DFT results

Task: estimate the r2SCAN meta-GGA result for NaBiSe2 (R-3m).
Answer: calculated smallest direct gap 1.617 eV

Q: What does rev-vdW-DF2 give for Ca2RuIrGaSi (Pmm2)?
A: The volume is 20.6 Å³ per atom.

Q: What does HSE06 hybrid DFT give for Pb2SnSTe2 (Imm2)?
A: The calculated band gap is 0.52 eV.

Q: What does r2SCAN+D4 give for Cs2TeI4 (I4/mmm)?
A: The formation energy per atom is -1.28 eV atom⁻¹.

Q: What does mBEEF give for NbS8Sn3 (P-3m1) (under 1 GPa pressure)?
A: The D(E) averaged from about 0.4 eV below to about 0.4 eV above E_F is 0.289 states/eV per atom.

Q: What does DFT-LDA give for BInTi3 (Pm-3m)?
A: The minimum optical phonon frequency ω_min at the Γ point (imaginary modes negative) is 153.1 cm^-1.

Q: What does DFT (PBEsol) give for Zr6CoIn2 (P-62m)?
A: The volume is 20.8 Å³ per atom.

Q: What does r2SCAN meta-GGA give for Au3Cu3Hf3TiZr2 (Cmm2)?
A: The volume is 17.8 Å³ per atom.

Q: What does HSE06 hybrid DFT give for BeHgS4Zn2 (R3m)?
A: The effective mass of electrons is 0.22 m_0.

Task: estimate the rSCAN result for AlCu2GaI8 (C2) (remark: doubtful: it includes the strain energy of another functional's geometry).
Answer: formation energy per atom -0.69 eV atom⁻¹

Task: estimate the DFT-LDA result for CsLi2Sb (Fm-3m).
Answer: effective mass of electrons 0.38 m_0

Task: estimate the r2SCAN meta-GGA result for Mg4P2RbSb (P4/mmm).
Answer: effective mass of electrons 0.38 m_0

Q: What does r2SCAN+D3(BJ) give for MgZn2Sc2O6 (R3m)?
A: The effective mass of electrons is 0.78 m_0.

Q: What does MS-B86bl give for BaCa2LaIr (P4/mmm)?
A: The D(E) averaged from about 0.2 eV below to about 0.2 eV above E_F is 0.781 states/eV per atom.

Task: estimate the vdW-DF-cx result for CNTi8 (Fm-3m).
Answer: volume 14.5 Å³ per atom

Q: What does DFT (PBEsol) give for KNa2RbSe2 (P4mm)?
A: The effective mass of electrons is 0.24 m_0.

Q: What does PET-OMat-S (machine-learned potential) give for AuCu3Y2 (P4mm)?
A: The volume is 18.6 Å³ per atom.

Task: estimate the HSE06 hybrid DFT result for GeOSc4Se2 (P2/m).
Answer: D(E) averaged from about 0.2 eV below to about 0.2 eV above E_F 0.340 states/eV per atom

Q: What does r2SCAN meta-GGA give for SrRuIrSe6 (P312)?
A: The c33 is 55.95 GPa, the c44 is 31.26 GPa, the polycrystalline Poisson's ratio ν (Hill average) is 0.334, the speed of sound (longitudinal, polycrystalline) is 3.849 km s⁻¹, the transverse elastic wave velocity in the polycrystal is 1.924 km s⁻¹ and the θ_D from elastic constants is 224.7 K.

Q: What does HSE06+D3(BJ) give for MoS5Se3W3 (P3m1)?
A: The volume is 17.5 Å³ per atom.

Task: estimate the HSE06 hybrid DFT result for YP5 (yttrium pentaphosphide) (P2_1/m) (uniaxially strained by -1.6% along [010]).
Answer: distance from yttrium to the furthest atom in its first coordination sphere 3.034 Å and avg. transverse strain ε_T 0.400 %

Q: What does TM give for HfN4Sc4Zr (C2/m)?
A: The calculated band gap is 0.00 eV.

Q: What does HSE06 hybrid DFT give for Lu6NbO12 (R-3)?
A: The formation energy per atom is -3.38 eV atom⁻¹.

Task: estimate the SCAN0 result for InSe3Y (R3m).
Answer: calculated band gap 2.44 eV